1. HCOOH* → HCOO* + H* on Ru(10-15) precovered with 0.6 cymene nm⁻², 1.69 nm² cell, cymene: p-cymene: harmonic transition-state theory on RPBE//rev-vdW-DF2 (remark: an adsorbed state may be short-lived; the search may have missed a lower arrangement of the layer) log10 of the forward rate constant in s⁻¹ at 200 °C 8.2, log10 of the forward rate constant in s⁻¹ at 300 °C 9.1, log10 of the forward rate constant in s⁻¹ at 400 °C 9.7
2. amorphous gallium zinc oxide with an atomic Ga:Zn ratio of 1:2, mean spectrum of 56 random O atoms, defect-free model, absolute energies fixed by the experimental peak of ZnO, 1 eV broadening applied: r²SCAN with a full core hole (remark: not checked against measurements; a learned potential made the glass) O K-edge XANES peak cross-section (only peak) 1.07 Mb
3. ordered Hf0.5Zr0.5O2 [Pc], Ti(Hf) center, spin state with total moment 1 μB for defect charge -1 and 2 μB for defect charge -2: r²SCAN (remark: such energies were too low in their lab check) optical ionization energy (vertical) for electron detrapping from charge -2 0.96 eV
4. SiH2(GeH3)–OH + H3O⁺(aq) (Si–O acid hydrolysis, SiGe cluster model), with 3 extra explicit water molecules and 1 M etchant, via an associative route: ωB97M-V/SMD//B3LYP-D4 (remark: this method missed its lab check; probably too high, as the hydronium must stay beside the bond) electronic complexation energy (reactant complex minus separated reactants) -32.3 kJ/mol, E_elec rel. to isolated reactants (TS1, Si-O formation/H transfer) -6.3 kJ/mol, E_el(adduct intermediate) − E_el(separated reactants) -13.3 kJ/mol, ΔE(TS2, Si–O cleavage + H transfer) vs. separated reactants -6.5 kJ/mol, electronic energy of the post-reaction complex with respect to the separated reactants -32.6 kJ/mol
5. IrCp(CO)2 adsorbed on Ir(100): RPBE//rev-vdW-DF2 (remark: the same calculation in rev-vdW-DF2 missed its lab check; an adsorbate's ring lies on the surface, and has nearly left its metal) binding energy to the surface (negative if bound) -2.49 eV, reaction energy to form it from solid iridium and gaseous CH4, H2O and H2 8.21 eV
6. Si nitride Si-N scission by H3PO4 (Si(NH2)2(OH)-NHSiH3 cluster, aqueous phase), with 6 extra explicit water molecules and 1 M etchant, via an associative route: ωB97M-V/SMD//B3LYP-D4 (remark: this method missed its lab check) ΔG(separated reactants → adduct IM3) at 25 °C -40.8 kJ/mol, TS4 Gibbs energy ΔG referenced to the separate reactants at 25 °C (transfer of hydrogen) -36.3 kJ/mol, ΔG of adduct intermediate IM4 with respect to the separate reactants at 25 °C -40.0 kJ/mol, free energy ΔG of the fifth activated complex (2 hydrogen transfers) relative to the separate reactants at 25 °C -28.7 kJ/mol, relative Gibbs energy of intermediate 5 (adduct, 25 °C, separated reactants = 0) -73.5 kJ/mol, free-energy change at 25 °C on going from the separated reactants to the sixth transition state (cleavage of the Si-N bond) -51.8 kJ/mol
7. hydroxylated α-Al2O3(0001), with 15.3 bridging OH per nm², band of the Al-O stretch of OH bonded to two Al (mixed with the antisymmetric Si-C stretch of CH3 bonded to Si; 2 modes per cell) at the reacting site before the step O-H* + O-SiMe2(NMe2)* → (O)2SiMe2* + HNMe2 (earlier: SiMe2(NMe2)2 binds at O-H and loses NMe2 as HNMe2), 1.4 nm² cell: GGA-PBEsol mean bond distance of the stretching bonds 1.822 Å
8. O-site N near the a-Al2O3/a-InGaZn4O7 interface, site with 1 Al, 2 Ga and 1 Zn neighbors in amorphous InGaZn4O7, 1.0 Å away from interface 1: HSE (remark: one site in one model) net spin magnetic moment in charge state 0 1 μ_B, d(N–Al), shortest bond of the N atom, q = 0 1.932 Å, IAO atomic charge of N for the defect in charge state 0 -0.74 e, maximum Hirshfeld spin moment on a single atom (N), charge state 0 0.65 μ_B
9. interstitial hydrogen in amorphous gallium tin zinc oxide (Ga:Sn:Zn = 1:2:4), mean of the values at the individual sites: HSE06 (relaxed in HSE06) + transition-state theory with r²SCAN prefactors (remark: a learned potential made the glass; not checked against measurements) lg(k/s⁻¹) of the lowest-barrier H⁺ hop to a different O at 100 °C, charge state +1 4.2, lg(k/s⁻¹) of the lowest-barrier H⁺ hop to a different O at 250 °C, charge state +1 6.8, lg(k/s⁻¹) of the lowest-barrier H⁺ hop to a different O at 400 °C, charge state +1 8.2
10. Co_4/α-MoO3(010) (clean surface), most stable configuration found, no reaction with the surface: r²SCAN+rVV10 (remark: this method missed its lab check; an atom lies within the surface; may include a change of the surface itself; includes the cost of raising sunken adatoms to the surface; the flat form isn't level) E_b = [n E_adatom/slab − E_cluster/slab − (n − 1) E_slab]/n -0.55 eV, reaction energy for cluster(N) → cluster(N−1) + isolated adatom, all adsorbed -0.40 eV
11. Si (elemental silicon) [Fd-3m], Ti on Si's site at the 90° Shockley partial, Burgers vector 1/6⟨112⟩, line along ⟨110⟩, glide plane (111), core structure: glide set, with the single-period reconstruction, one defect per 15.4 Å of line: HSE06 on r²SCAN geometries (remark: not checked against measurements) ground-state charge of the core-segregated defect with E_F at the middle of the band gap 0.00 e, ground-state charge of the defect in bulk material away from the dislocation, E_F at the middle of the band gap 0.00 e, charge transition level ε(0/-1) at the dislocation core, relative to the bulk VBM 0.93 eV, (0/-1) transition level above the bulk valence band maximum for the defect in bulk material 0.96 eV
12. bulk GaN (P63mc) in which zirconium occupies 2.78% of the gallium positions (impurity density 1.2×10²¹ cm⁻³), periodic neutral impurities, r2SCAN lattice of the undoped host, spin-orbit coupling neglected: TASK on r²SCAN geometries (remark: not checked against measurements) number of free electrons per dopant atom 1
13. clean WC(0001), W-terminated, etch step CF4(g) → CF3 (on 3 W) + F (on 1 W) (CF4 breaking its C-F bond), periodic surface cell, 0.88 nm² in area: r²SCAN+rVV10 (remark: not checked against measurements) ΔE‡ relative to the adsorbed state 1.45 eV, TS energy relative to separated reactants 1.22 eV, backward reaction barrier 2.57 eV, E_a,overall (largest rise from any state to a later one) 1.45 eV
14. MoP (molybdenum monophosphide) [P-6m2], dissolved Au, Δμ_i ≤ 0 and vacancy E_f ≥ 0 as the only bounds on the rich limits, no limits from other compounds: optB86b-vdW on r²SCAN geometries (remark: the same calculation in r2SCAN missed its lab check; this route is in doubt) Q (V_Mo mechanism, equilibrium, Mo-rich, from the most stable site) 7.29 eV, Q (V_Mo mechanism, equilibrium, P-rich, from the most stable site) 4.45 eV
15. gas-phase ligand exchange via proton transfer ReF6 + (CH3)3CNH2 → Re((CH3)3CNH)F5 + HF: PW6B95-D3(BJ)//ωB97X-D3(BJ) (remark: the same calculation in ωB97M-V missed its lab check on transition metals' reaction enthalpies; strong spin-orbit coupling is left out) reaction enthalpy ΔH_r (298 K) -61.9 kJ/mol
16. monoclinic HfO2 [P21/c], La on Hf's site next to N on O's site, charge -1, spin 1/2, on the O site with 4 Hf at a mean 2.20 Å, about C1 symmetry, nucleus: Hf with 6 O at 2.04 to 2.32 Å and 1 N at 2.17 Å, 2.17 Å from the atom with the most spin: HSE (remark: this charge is never the stable one; the isotropic part lacks core polarization) isotropic hyperfine coupling constant of ¹⁷⁷Hf -19.6 MHz, ¹⁷⁷Hf anisotropic hyperfine parameter b (A∥ = a + 2b) -0.91 MHz
17. Ir adatom on Hf(0001): transition-state theory on r²SCAN+rVV10 with PBEsol's prefactor (remark: this method missed its lab check on barriers; the program warned about an electronic state; the slab's magnetism may be an artefact) adatom hop rate per path along the easy diffusion direction at 25 °C 4.3e+06 s⁻¹, adatom hop rate per path along the easy diffusion direction at 100 °C 6.2e+07 s⁻¹, adatom hop rate per path along the easy diffusion direction at 250 °C 1.3e+09 s⁻¹, adatom hop rate per path along the easy diffusion direction at 400 °C 7e+09 s⁻¹
18. F-43m phase of BAs with C-for-As substitution at 6.25% of the As positions (doping level 2.3×10²¹ cm⁻³), r2SCAN cell size and shape kept as before doping, periodically spaced neutral dopants, local point group -43m: r²SCAN (remark: not checked against measurements) average distance from C to its nearest neighbors 1.729 Å, displacement of the C atom from its ideal lattice site 0.00 Å, average first-shell distance around the replaced atom in the undoped lattice 2.072 Å
19. V_Al near the SiO2/Al0.25Ga0.75N interface on the polar faces of Al0.25Ga0.75N, in Al0.25Ga0.75N, 1.4 Å from interface 2 (Al0.25Ga0.75N (000-1), N face, against SiO2), 4 N neighbours: TASK (remark: one site in one model; the same calculation in HSE06 missed its lab check) effective correlation energy U (negative for negative-U behavior), charge state -2 0.88 eV
20. α-cristobalite SiO2(101) with 4.9 F per nm², ligand transfer F* + CH3OH → OCH3* + HF, which hands OCH3 to a top Si atom (originally bonded to 3 O and 1 F), 1.63 nm² cell: ωB97M-V//r²SCAN+rVV10 (remark: not checked against measurements) adsorption energy E_ads prior to reaction, with negative values for exothermic adsorption -0.43 eV, ΔE (separated reactants → separated products) 0.22 eV, E(adsorbed products) − E(separated reactants) -0.06 eV, energy change on desorption of the gaseous product 0.28 eV
21. transition state of the gas-phase abstraction Rh(MeCp)(chd) + Br → Rh(cyclo[C(CH2)CHCHCHCH])(chd) + HBr, doublet path; chd: 1,3-cyclohexadiene: ωB97X-D3(BJ) breaking carbon–hydrogen bond distance 1.61 Å, Mayer bond order for the C-H bond being cleaved 0.28, r_Br–H (forming bond) 1.54 Å, Mayer bond order of the forming Br-H bond 0.72
22. amorphous indium gallium oxide with an atomic In:Ga ratio of 2:1, O atom (bonded to 3 Ga; 2.50 Å from the defect) at an O vacancy holding two H (charge +2; as one H on metal and a hydroxyl; the missing O was bonded to 2 In and 2 Ga; nearest metals Ga at 1.8 Å, Ga at 1.9 Å, In at 2.7 Å, In at 3.2 Å and Ga at 3.5 Å): LAK on r²SCAN geometries (remark: such values missed their lab check; a learned potential made the glass; includes a lasting rearrangement of the glass) ¹⁷O NMR quadrupolar coupling parameter C_Q 4.53 MHz
23. P on Si's site with added H near the interface of HfO2/SiO2 on Si(001), 7.2 Å into the Si from interface 1, the upper (001) face of Si against SiO2: HSE (remark: one site in one model; shallow levels aren't counted; the passivant doesn't stay bonded at the defect) stable charge state q for E_F = E_V (Si) 2 e, thermodynamically stable charge state for E_F at the Si CBM 0.00 e
24. wurtzite GaN [P63mc], Co on Ga's site, charge +1, spin 5/2, about C3v symmetry, nucleus: Co with 4 N at 1.90 to 1.91 Å, part of the defect and with the most spin: HSE Voronoi spin population of the atom 3.155 electrons, spin-up minus spin-down s occupation in the atom's PAW sphere -0.009 electrons, site-projected net spin of p character (PAW sphere) 0.131 electrons, integrated d spin density inside the atomic PAW sphere 3.006 electrons
25. amorphous phase of In-Ga-Zn-O with 5:1:6 cation stoichiometry, O atom (bonded to 2 In and 2 Zn; 3.05 Å from the defect) at interstitial H (charge -1; as a hydroxyl; nearest metals In at 2.6 Å, In at 2.6 Å, In at 2.6 Å, Ga at 2.7 Å and Zn at 2.9 Å): r²SCAN (remark: not checked against measurements; a learned potential made the glass; it may ionize in a larger cell; metals trap two of the electrons, and in HSE06 such forms are almost never as stable as charge +1; includes a lasting rearrangement of the glass; without the cell's charged background, about 0.2 eV higher per unit of positive charge; with the core hole its sign may differ) O 1s BE shift (initial state only) vs. mean O BE of the defect-free film 0.07 eV, change in the atom's initial-state O 1s binding energy on introducing the defect 0.08 eV
26. short-circuited Ir(111)/Hf0.5Zr0.5O2(111)/Ir(111) capacitor with the film in the ferroelectric Pca2_1 phase, 6 cation planes thick, ordered alloy, fcc Ir strained to fit the film, abrupt single-domain model, polarization counted from cubic fluorite, with 1/2 O removed and 1/2 F added for each outermost cation at its top interface, polarized toward the top interface, at the interface that the polarization points toward: r²SCAN+rVV10 (remark: not checked against measurements) N_contacts/A for O(film)–Ir(electrode) 4.4 per nm², d_min(O_film–Ir_electrode) 2.02 Å, mean contact distance between the film's oxygen and the electrode's iridium atoms 2.06 Å, N_contacts/A for Hf(film)–Ir(electrode) 15.5 per nm², d_min(Hf_film–Ir_electrode) 2.82 Å, mean contact distance between the film's hafnium and the electrode's iridium atoms 3.24 Å
27. OH-terminated amorphous InGaZnO4 (6.9 OH nm⁻²), band of the O-H stretch of OH bonded to two Zn (one mode per cell) at the reacting site before the step O-H* + WF6 → O-WF5* + HF, computational cell 1.2 nm² in area: r²SCAN+rVV10 (remark: not checked against measurements; one small patch, and a learned potential made the glass) I_IR per cell (E ⊥ surface) 14 km/mol
28. ScAl [Pm-3m], dissolved Os, rich limits set by the pure elements or spontaneous vacancies, ignoring other compounds: optB86b-vdW on r²SCAN geometries (remark: the same calculation in r2SCAN missed its lab check; this route is in doubt) Q (V_Sc mechanism, equilibrium, Sc-rich, from the most stable site) 4.88 eV, Q (V_Sc mechanism, equilibrium, Al-rich, from the most stable site) 2.03 eV
29. a regular Si-N bond near the interface of Si3N4 on the polar faces of Al0.25Ga0.75N, 1.1 Å into the amorphous Si3N4 from interface 2, the N face, (000-1), of Al0.25Ga0.75N against Si3N4, total charge 0, reaction: Si-N + HF → Si-F + H-N: r²SCAN+rVV10 (remark: one path at one site in one model; the bonds that change differ from those named; may include a change elsewhere in the stack; not checked against measurements) ΔE_IS vs. neutral site + HF(g) -0.70 eV, ΔE_TS vs. neutral site + HF(g) 2.45 eV, E_FS relative to neutral site + HF(g) -0.99 eV
30. cubic diindium trioxide, O(i)-Mo(In) associate, charge 0, C1 symmetry, atom: the defect's O, with 1 Mo, 2 In and 4 O as neighbours: r²SCAN on-site force constant along the stiffest axis (all other atoms fixed) 29.7 eV/Å², on-site force constant along the intermediate principal axis (all other atoms fixed) 15.7 eV/Å², on-site force constant along the softest direction (all other atoms fixed) 4.21 eV/Å²
31. clean (100) surface of TiN, surface Ti atom (bonded to 5 N, and to Al of the adsorbate; 0.2 Å below the adsorbate-free surface's top heavy atom) beside the adsorbed product of the step AlMe2(OiPr) → AlMe(OiPr)* + Me*, θ = 0.86 nm⁻²: r²SCAN ΔSCF on r²SCAN+rVV10 geometries (remark: its lab check passed, but had no case like this; the program warned about the relaxation's electronic state; its calibration, in a metal, may not carry over; the product may have lower forms) Ti 2p3/2 core-level binding energy (CLBE, Fermi-level reference, aligned to one measured peak) 454.37 eV
32. Ge (germanium), Co(Ge) center, uncharged, spin moment 1 μ_B per defect, 1e20 defects per cm³: r²SCAN + T-matrix and Boltzmann transport (remark: this method missed its lab check; leaves out scattering by the defect's spin or reorientation) lattice thermal conductivity at 300 K with defect scattering from the mass difference only 59.6 W/m·K, lattice thermal conductivity κ_L at 300 K including only the force-constant perturbation of the defect 33.8 W/m·K